Computed values

Q: What does ωB97M-V//ωB97X-D3(BJ) give for the gas-phase dissociation AlH(OSiMe3)⁺ (rearranged) → AlH⁺ + OSiMe3 (remark: not checked against measurements)?
A: The dissociation energy at 0 K is 5.99 eV.

Task: estimate the ωB97M-V//ωB97X-D3(BJ) result for the unimolecular decomposition GaF₂Br⁻ → Br + GaF₂⁻ in vacuum (remark: not checked against measurements).
Answer: dissociation energy at 0 K 2.43 eV

Task: estimate the ωB97M-V//ωB97X-D3(BJ) result for the gas-phase dissociation Sn(SH)2⁺ → Sn(SH)⁺ + SH (remark: not checked against measurements).
Answer: dissociation energy at 0 K 1.28 eV

Task: estimate the ωB97M-V//ωB97X-D3(BJ) result for H⁻ formation from gas-phase TeH(NCO)⁻ by neutral loss of Te(NCO) (remark: not checked against measurements).
Answer: dissociation energy at 0 K 3.40 eV

Task: estimate the ωB97M-V//ωB97X-D3(BJ) result for the gas-phase dissociation SiMe3(CH2Ph)⁺ → SiMe2(CH2Ph) + CH3⁺ (remark: not checked against measurements).
Answer: dissociation energy at 0 K 5.83 eV

Task: estimate the ωB97M-V//ωB97X-D3(BJ) result for Br⁻ formation from gas-phase MoClBr₄⁻ by neutral loss of MoClBr₃ (remark: not checked against measurements).
Answer: dissociation energy at 0 K 2.19 eV

Task: estimate the ωB97M-V//ωB97X-D3(BJ) result for the gas-phase fragmentation of the rearranged SbHCl₂⁺ cation to Cl⁺ and neutral SbHCl (remark: not checked against measurements).
Answer: dissociation energy at 0 K 7.19 eV

Q: What does ωB97M-V//ωB97X-D3(BJ) give for the unimolecular decomposition of isolated Ca(OH)⁺ to OH and Ca⁺ (remark: not checked against measurements)?
A: The dissociation energy at 0 K is 4.68 eV.